DFT results

When (H₂)_i in a-InGaZnO₄ (mean over sites beside voids) is calculated with r²SCAN + transition-state theory (remark: a learned potential made the glass; not checked against measurements), the log10 of the hop frequency (s⁻¹) of H₂ over its lowest migration barrier at 100 °C, q = 0 is -0.8, the log10 of the hop frequency (s⁻¹) of H₂ over its lowest migration barrier at 250 °C, q = 0 is 3.0 and the log10 of the hop frequency (s⁻¹) of H₂ over its lowest migration barrier at 400 °C, q = 0 is 5.0.
When a surface N atom (bonded to 2 H and Si, and to Al of the adsorbate; donating an H bond to N; level with the adsorbate-free surface's top heavy atom) beside intact adsorbed AlMe2(OiPr) on β-Si₃N₄(0001) surface with 6.0 NH₂ and 6.0 NH groups per nm² (coverage 0.67 per nm²) is calculated with r²SCAN+rVV10, the shortest N–H bond length is 1.02 Å, the N-H bond length (max) is 1.03 Å, the bond distance R(N–Si) is 1.79 Å, the interatomic distance of the N-Al bond (substrate to adsorbate) is 1.99 Å and the H···acceptor distance of the hydrogen bond donated to N is 1.97 Å.
We ran harmonic transition-state theory on RPBE//rev-vdW-DF2 on *CH₂NH → *CH₂N + *H over Ni(111) and found that its log10 of the forward rate constant in s⁻¹ at 200 °C is 6.5, its log10 of the forward rate constant in s⁻¹ at 300 °C is 7.7, its log10 of the forward rate constant in s⁻¹ at 400 °C is 8.6, its log₁₀(k_−1/s⁻¹), reverse step, per site with θ = 1 for each reacting adsorbate, T = 300 °C is 2.7 and its base-10 logarithm of the reactive sticking coefficient at 300 °C is -6.6.
When CHNH_ads → HCN_ads + H_ads on silicon-terminated TaSi₂(101̄2) is calculated with optB88-vdW//rev-vdW-DF2 (remark: not checked against measurements), the ΔE_r (each adsorbed species calculated separately) is -0.08 eV.